silver zinc phosphate (AgZnPO4) (I-4, no. 82), (1 0 0) surface, thickness t = 12.8 Å | SCAN+rVV10 | E_vac − E_VBM: 7.2 eV
In3Cu8Hf (P1, no. 1), neutral In vacancy defect (next to 12 Cu, 3 Hf and 1 In), 36-atom supercell, elemental reference states | PET-OMAD-S (machine-learned potential) | formation enthalpy: 1.4 eV
Co2NiAl5 (I4mm), (100) surface, 7.9 Å film | DFT (PBEsol) | surface energy per unit area: 1.7 J m-2
D019 Ir3W, substitutional Lu on the W site, site fraction 1/6 | DFT (PBEsol) | substitution energy E_sub: -1.0 eV
WMoCo10Si8 (I4/mmm, no. 139) | PBEsol+DMFT | long-time d-shell moment in the paramagnet (maximum over sites): 0.271 μ_B | largest instantaneous d-electron local moment: 1.744 μ_B | mass enhancement m*/m: 1.464
PbSnSSe (R-3m), (10-10) surface, 3.6 Å film | hybrid DFT (HSE06) | calculated band gap: 1.3 eV
trigonal GST-147, substitutional Pd on the Sb site (site 2 of 2), site fraction 1/16 | hybrid DFT (HSE06) (remark: doubtful: the moment doesn't fit the electron count, so bands are partly filled on this k-mesh) | calculated widest gap in the density of states around EF: 0.246 eV | calculated energy gap between occupied and unoccupied states: 0.000 eV | total spin moment ms of the cell: 2.004 μ_B | largest local spin magnetic moment μ_spin: 0.634 μ_B; vs measured: GeSb4Te7 (amorphous): optical gap = 0.5 eV (film, optical transmission)
MoTaSe4 (Pm, no. 6) | HSE12s | calculated band gap: 0.0 eV
KIn2F7 (Cmmm) | DFT (PBEsol) (remark: doubtful) | orientationally averaged effective hole mass (harmonic average): 3.284 m_0
ZnRu4Ti5(1 1 0) slab (P4/mmm, no. 123), thickness t = 8.6 Å | DFT (r2SCAN) | electron work function: 4.6 eV
CaZn2Bi2 (P-3m1), (11-20) surface, 9.1 Å film | PBEsol+D3(BJ) | E_vac − E_VBM: 3.8 eV
In5AsSb4 (Cm), neutral Sb vacancy (site 2 of 4), 30-atom cell, from the pure elements | r²SCAN+D3(BJ)-ATM+SOC (remark: doubtful: it includes the strain energy of another functional's geometry) | formation enthalpy: 2.7 eV
NiCoFe, slab model of the (001) surface, about 11 Å thick, orientation given in the ordered crystal's axes, with manganese in place of the outermost iron | DFT (PBEsol) | total magnetic moment per atom: 1.7 μB/atom
Pd4AuIn (C2/m), (100) surface, 8.4 Å film | r²SCAN+SOC (remark: doubtful: it includes the strain energy of another functional's geometry) | surface energy per unit area: 1.6 J m-2
ReMoSe4 (Cm, no. 8) | r²SCAN+D3(BJ) | ΔEf: -0.5 eV atom⁻¹
AgSr5O6 (C2/m, no. 12), neutral O vacancy defect (site 1 of 2), 36-atom supercell, elemental reference states | SevenNet-l3i5 (machine-learned potential) | formation enthalpy: 1.9 eV
Ta3TeI7 (P6_3mc, no. 186) | HISS+SOC | electron band mass: 1.01 m_0
VNbO5(0 1 0) slab (P2_1/m, no. 11), thickness t = 5.5 Å | r²SCAN+D3(BJ) | electron affinity: 4.9 eV
ordered ScP0.5As0.5 (R-3m, no. 166), neutral As vacancy defect, supercell of 28 atoms | TM | density of states within about 0.4 eV of the Fermi energy: 0.258 states/eV per atom
InZn6Cu6 (C2/m, no. 12), neutral In-on-Cu antisite defect (site 2 of 2), supercell of 26 atoms | r²SCAN+SOC | density of states within about 0.4 eV of the Fermi energy: 0.202 states/eV per atom
Al6RhIr3 (P3m1, no. 156), neutral Al vacancy defect (site 1 of 6), supercell of 30 atoms | DFT (r2SCAN) | maximum atomic displacement in the host lattice: 0.088 Å
VMo3TeSSe6 (Pm, no. 6) | r²SCAN+D3(BJ) | mean bond length at the S site for 3-fold coordination: 2.406 Å | mean bond length at the Te site for 3-fold coordination: 2.709 Å
Sc4NS(0 1 0) slab (C2/m, no. 12), thickness t = 10.0 Å | DFT (r2SCAN) | surface energy per unit area: 1.6 J m-2
Pd3CoFe2 (P4/mmm, no. 123) | vdW-DF-C09 | total magnetic moment per atom: 1.5 μB/atom